DFT results

## Al$_{2}$NbZr$_{3}$C$_{2}$ (P3m1, No. 156), (11$\bar{2}$0) surface plane, 4.8 Å slab
HSE results
remark: doubtful: it includes the strain energy of another functional's geometry
surface energy: 2.30 J m⁻²

## Zr$_{2}$Te$_{5}$S (Pm, No. 6)
r2SCAN+D3(BJ) results
ΔE$_{f}$: -0.92 eV per atom